With HSE06, we obtain for the bcc chromium metal (311) surface (8.9-Å-thick slab) (remark: doubtful: it includes the strain energy of another functional's geometry) a surface energy per unit area of 4.06 J/m2. Experiment gives Cr (bcc, Im-3m) a mean surface energy of 2.2 J/m².